Density, by material and method

### SiF4 (I-43m)
| source | value | notes |
|---|---|---|
| PBE+D3 | 2.05 g/cm³ | calculated |
| r2SCAN+rVV10 | 2.4 g/cm³ | calculated |
| r2SCAN+D4 | 2.34 g/cm³ | calculated |
| r2SCAN+D3(BJ) | 2.332 g/cm³ | calculated |
| optB86b-vdW | 2.2 g/cm³ | calculated |
| r2SCAN | 2.23 g/cm³ | calculated |
| HSE06+D3 | 2.166 g/cm³ | calculated |
| rev-vdW-DF2 | 2.15 g/cm³ | calculated |
| experiment | 2.12 g/cm³ | cubic |
| experiment | 2.18 g/cm³ | - |

### CaCu(AsO4)(OH) (P212121)
| source | value | notes |
|---|---|---|
| r2SCAN+U | 4.34 g/cm³ | calculated |
| r2SCAN | 4.34 g/cm³ | calculated |
| experiment | 4.338 g/cm³ | conichalcite |
| experiment | 4.227 g/cm³ | staszicite |

### Sn2SbS2I3 (Cmcm)
| source | value | notes |
|---|---|---|
| rev-vdW-DF2 | 5.533 g/cm³ | calculated |
| experiment | 5.44 g/cm³ | orthorhombic, calculated from X-ray cell |

### CsDyZnTe3 (Cmcm)
| source | value | notes |
|---|---|---|
| r2SCAN | 5.6 g/cm³ | calculated |
| PBE | 5.47 g/cm³ | calculated |
| r2SCAN+rVV10 | 5.81 g/cm³ | calculated |
| experiment | 5.803 g/cm³ | orthorhombic, 153 K, calculated from X-ray cell |

### CsMnBr3 (P63/mmc)
| source | value | notes |
|---|---|---|
| PBE | 4.11 g/cm³ | calculated |
| r2SCAN | 4.29 g/cm³ | calculated |
| r2SCAN+rVV10 | 4.5 g/cm³ | calculated |
| r2SCAN+U | 4.21 g/cm³ | calculated |
| r2SCAN+U+rVV10 | 4.42 g/cm³ | calculated |
| experiment | 4.3 g/cm³ | CsNiCl3 type, 298 K, pycnometry |
| experiment | 4.33 g/cm³ | CsNiCl3 type, X-ray density |

### Cu2FeSiS4 (Pmn21)
| source | value | notes |
|---|---|---|
| r2SCAN | 3.94 g/cm³ | calculated |
| experiment | 3.85 g/cm³ | orthorhombic, calculated from X-ray cell |

### Ca2CuO3 (Immm)
| source | value | notes |
|---|---|---|
| r2SCAN+U | 4.27 g/cm³ | calculated |
| PBEsol | 4.323 g/cm³ | calculated |
| PBE | 4.15 g/cm³ | calculated |
| HSE06 | 4.25 g/cm³ | calculated |
| r2SCAN+U+rVV10 | 4.32 g/cm³ | calculated |
| r2SCAN+rVV10 | 4.32 g/cm³ | calculated |
| r2SCAN | 4.28 g/cm³ | calculated |
| HSE06+D3 | 4.42 g/cm³ | calculated |
| experiment | 4.28 g/cm³ | single crystal, directly measured density |
| experiment | 4.21 g/cm³ | single crystal, X-ray density |

### morinite (NaCa2Al2(PO4)2(OH)F4·2H2O)
| source | value | notes |
|---|---|---|
| r2SCAN | 2.99 g/cm³ | calculated |
| experiment | 2.962 g/cm³ | morinite |
| experiment | 2.98 g/cm³ | morinite, single crystal |

### LaMg2H7 (P41212)
| source | value | notes |
|---|---|---|
| r2SCAN | 3.38 g/cm³ | calculated |
| r2SCANh | 3.38 g/cm³ | calculated |
| experiment | 3.349 g/cm³ | - |

### monoclinic FePO4
| source | value | notes |
|---|---|---|
| HSE06 | 2.97 g/cm³ | calculated |
| r2SCAN+U | 3.01 g/cm³ | calculated |
| experiment | 3.049 g/cm³ | γ, crystal structure |

### SrBi2O4 (C2/m)
| source | value | notes |
|---|---|---|
| r2SCAN+D3(BJ) | 7.532 g/cm³ | calculated |
| r2SCAN+rVV10 | 7.61 g/cm³ | calculated |
| HSE06+D3 | 7.86 g/cm³ | calculated |
| r2SCAN | 7.11 g/cm³ | calculated |
| PBEsol | 7.44 g/cm³ | calculated |
| r2SCANh | 7.12 g/cm³ | calculated |
| r2SCAN+U | 7.11 g/cm³ | calculated |
| HSE06 | 6.69 g/cm³ | calculated |
| experiment | 7.392 g/cm³ | from XRD lattice parameters |

### NaCl-type ScC
| source | value | notes |
|---|---|---|
| r2SCAN | 3.69 g/cm³ | calculated |
| PBE | 3.69 g/cm³ | calculated |
| PBEsol | 3.792 g/cm³ | calculated |
| r2SCAN+rVV10 | 3.72 g/cm³ | calculated |
| experiment | 3.59 g/cm³ | - |